| formula | system | method | remark | d(Mo_mol···H_inh), shortest [angstrom] | precursor Mo height relative to the top of the undisturbed layer (highest heavy atom) [angstrom] | net Bader charge on the adsorbed molecule [e] |
|---|---|---|---|---|---|---|
| bare Mo(110) surface | MoCl5 adsorbed on a full inhibitor layer of butylphosphonic acid (bound by BuPO3H2 → PC4H10O3* + ½ H2; 5.9 per nm²), surface cell area 1.54 nm² | r2SCAN+rVV10 | the adsorbed precursor is ionized, so this holds only at about one per cell | 2.77 | 2.9 | -0.68 |